Calculated properties

Compound	Space group	System	Method	Remark	Volume [Å³/atom]
AgBSe2	Cc	at 4 GPa	DFT-r2SCAN	doubtful: this method may have relaxed the cell to another structure than the given one	19.9